Simulation summary

RPBE//rev-vdW-DF2 predicts that the reaction Rh(EtCp)(cod)* + O* → Rh(cyclo[CCH2CH2CHCHCH2CH2CH])(EtCp)* + OH* on Rh(211) precovered with 7.9 O per nm² (1.78 nm² cell, cod: 1,5-cyclooctadiene) (remark: the layer rearranges into a higher form than its reference, and a lower one may exist; the barrier may be too high, as the path starts above the reactants' lowest state; the surface itself rearranges) has a transition-state energy relative to the separately adsorbed reactants of 2.06 eV. r2SCAN+rVV10 predicts that the band of the skeletal bend at N bonded to two C and two Ru (mixed with the rock of CH3 bonded to N; symmetric Ru-N stretch of N bonded to two C and two Ru; the highest in wavenumber of 3 such; one mode per cell) at the reacting site before the step NMe2* → MeN=CH2* + H* (earlier: NMe2 is adsorbed alone) on clean (0001) surface of ruthenium (cell area 1.0 nm²) has a relative weight of the specified vibration in the band of 50 %. HSE06 ΔSCF on r2SCAN+rVV10 geometries predicts that an O atom (in C3H9O4Si; bonded to O and Si) of the adsorbed product of the step O-SiHMe(OEt)* + O3 → O-SiH(OEt)(OOOMe)* (earlier: SiHMe(OEt)2 binds at O-H and loses OEt as EtOH) on α-cristobalite SiO2(101) with 4.9 single silanols per nm² (coverage 0.61 per nm²) (remark: its lab check passed, but had no case like this; the product may have lower forms; less sure, as electrons probably drifted into a level that the hole pulls down) has a BE(O 1s) relative to E<sub>vac</sub> of the surface prior to adsorption (single-line experimental calibration) of 538.51 eV and an O 1s CLS relative to the substrate component of 0.56 eV. r2SCAN ΔSCF on r2SCAN+rVV10 geometries gives a surface Ga atom (bonded to 3 N, and to C of the adsorbate; 0.1 Å below the adsorbate-free surface's top heavy atom) beside intact adsorbed hexafluoroacetylacetone (enol) on bare GaN(10-10) surface (1.01 nm⁻² coverage) (remark: its lab check passed, but had no case like this; at best metastable, as a reacted form is lower) a Ga 2p3/2 CLS relative to the substrate component of 0.69 eV, a ΔBE_initial(Ga 2p3/2) vs. substrate peak of 0.71 eV and a final-state contribution to the Ga 2p3/2 core-level shift relative to the substrate peak of -0.02 eV. r2SCAN+rVV10 predicts that a surface Mo atom (bonded to 10 Mo, and to N and Si of the adsorbate; 0.1 Å above the adsorbate-free surface's top heavy atom; one of 2 alike) beside intact adsorbed SiH2(NEt2)2 on clean (110) surface of molybdenum (0.65 nm⁻² coverage) (remark: at best metastable, as a reacted form is lower) has a minimum Mo–Mo bond length of 2.67 angstrom, a longest Mo–Mo bond length of 3.25 angstrom, a d(Mo–N_ads) of 2.57 angstrom and a d(Mo–Si_ads) of 2.89 angstrom. r2SCAN+rVV10 predicts that the removal of one surface atom as Co(g) on CoSi<sub>2</sub>(111) with an Si-Co-Si surface trilayer, originally bare, with an adsorbed Cl density of 0.9 atoms nm⁻² (1.10 nm² surface cell) (remark: not checked against measurements; an upper bound) has a ΔE<sub>rem</sub> (minimum over sites found, any ligands supplied by the surface) of 6.00 eV. r2SCAN gives a Zn atom (bonded to 4 O; 2.42 Å from the defect) at interstitial H (charge -1; as a hydroxyl; nearest metals Zn at 2.4 Å, Zn at 2.4 Å, Zn at 2.7 Å, Zn at 2.9 Å and Ga at 3.3 Å) in amorphous Ga-Zn mixed oxide with a molar Ga-to-Zn ratio of 1:2 (remark: not checked against measurements; a learned potential made the glass; metals trap two of the electrons, and in HSE06 such forms are almost never as stable as charge +1; includes a lasting rearrangement of the glass; without the cell's charged background, about 0.2 eV higher per unit of positive charge; with the core hole its sign may differ) a Zn 1s binding energy shift without final-state effects, relative to the Zn average in the defect-free film of -0.30 eV and an initial-state zinc 1s core-electron binding energy minus that of the same atom without the defect of -0.23 eV. r2SCAN ΔSCF on r2SCAN+rVV10 geometries gives a C atom (in C4F5; bonded to 2 C and F; C-C 1.37 to 1.40 Å, C-F 1.42 Å) of reacted hexafluorobutadiene (split into C4F5 (on Mg and O) and F (on Mg)) on bare MgO(100) surface (0.71 nm⁻² coverage) (remark: not checked against measurements; other products may be lower) a C 1s core-level shift (CLS) vs. C bonded to 2 C and F in gas-phase C<sub>4</sub>F<sub>6</sub> of -3.24 eV, an initial-state part of the C 1s shift (relative to C bonded to 2 C and F in gaseous C4F6) of -2.06 eV and a final-state (screening) part of the C 1s shift (relative to C bonded to 2 C and F in gaseous C4F6) of -1.18 eV. LAK on r2SCAN geometries gives an O atom (bonded to 1 In and 2 Ga at 1.83 to 2.13 Å) in amorphous In-Ga mixed oxide with a molar In-to-Ga ratio of 1:5 (non-defective cell, melt-quench realization 5) (remark: such values missed their lab check; a learned potential made the glass) a ¹⁷O QCC (C_Q) of 4.72 MHz. r2SCAN+rVV10 gives polar orthorhombic (Pca21) Hf0.5Zr0.5O2 with Gd on 12.5% of the cation sites, Si on 6.25% of the cation sites and compensating vacancies on 3.12% of the O sites (stress-free, one quasi-random Hf13Zr13Gd4Si2O62 cell) (remark: not checked against measurements; a more distorted form of the stress-free polar phase is lower) a direction-averaged optical permittivity of 4.66. RPBE ΔSCF on r2SCAN+rVV10 geometries gives an O atom (in Cl4MoO; bonded to Mo, and to Ta of the surface) of reacted MoOCl4 (split into Cl4Mo (on N and Ta) and O (on Ta)) on uncovered, distorted (100) face of TaN in its cubic phase (0.65 nm⁻² coverage) (remark: its lab check passed, but had no case like this; the thin slab distorts; the surface is metastable, as it has a lower form; the slab is probably too thin, so it may be 0.4 eV off; other products may be lower) an O 1s binding energy (referenced to the Fermi level, calibrated to one measured line) of 530.24 eV. r2SCAN ΔSCF predicts that F on O's site next to Zr on Al's site in α-Al2O3 (space group R-3c) (charge -2, atom: Zr with 5 O at 2.10 to 2.47 Å, 1 F at 2.20 Å and 1 Al at 2.60 Å, part of the defect) (remark: such values missed their lab check, which had only other elements) has a Zr 3d XPS chemical shift vs. Zr on the Al site (q = +1) of -4.87 eV, an initial-state contribution to the Zr 3d core-level shift relative to substitutional Zr on the Al site in charge state +1 of -4.16 eV and a final-state relaxation contribution to the Zr 3d BE shift (reference: Zr on the Al sublattice at charge +1) of -0.71 eV. binary-encounter-Bethe (BEB) theory on G0W0 levels//ωB97X-D3(BJ) predicts that gaseous CuCl(C2H4) (name: chloro(ethylene)copper) (remark: not checked against measurements) has an electron-impact total ionization cross section (TICS) at 10 eV of 0.0601 Å², an electron-impact total ionization cross section (TICS) at 12 eV of 0.639 Å², an electron-impact total ionization cross section (TICS) at 15 eV of 1.80 Å², an electron-impact total ionization cross section (TICS) at 20 eV of 3.90 Å², an electron-impact total ionization cross section (TICS) at 30 eV of 7.29 Å² and an electron-impact total ionization cross section (TICS) at 50 eV of 10.5 Å². TASK predicts that Ge on Si's site near the interface of SiO2 on Si0.75Ge0.25(110) strained to Si (distance to interface 1 = 2.0 Å, in a-SiO<sub>2</sub>, O coordination number 4) (remark: one site in one model; shallow levels aren't counted) has a q (E<sub>VBM</sub> ≤ E<sub>F</sub> ≤ E<sub>CBM</sub>, Si<sub>0.75</sub>Ge<sub>0.25</sub>) of 0.00 e. r2SCAN+rVV10 gives a Ti atom (in C9H21O3Ti; bonded to 3 O, and to 3 O of the surface) of the adsorbed product of the step O-H* + Ti(OiPr)4 → O-Ti(OiPr)3* + iPrOH on hydroxylated β-Ga<sub>2</sub>O<sub>3</sub>(010) surface with 5.8 terminal and 5.8 bridging OH groups per nm² (0.73 nm⁻² coverage) (remark: the product may have lower forms) a smallest bond length d(Ti–O) of 1.80 angstrom, a longest Ti-O bond distance of 1.95 angstrom, a minimum Ti–O bond distance to the substrate of 1.93 angstrom, a longest Ti–O(surf) bond length of 2.24 angstrom and a perpendicular height above the outermost heavy atom of the adsorbate-free substrate of 0.1 angstrom. PBEsol gives the band of the symmetric Si-C stretch of CH3 bonded to Si (mixed with the symmetric Si-O stretch of O bonded to two Si; the lower in wavenumber of 2 such; one mode per cell) at the reacting site after the step O-H* + SiMe3(NMe2) → O-SiMe3* + HNMe2 on Si<sub>0.5</sub>Ge<sub>0.5</sub>(100), dimers OH-terminated on Si and H-terminated on Ge, alternating sides along the row (cell area 1.2 nm²) (remark: not checked against measurements; one random arrangement of the alloy; the product may have lower forms; rough, from few k-points) an in-plane infrared intensity I<sub>x</sub> + I<sub>y</sub> per cell of 30 km/mol.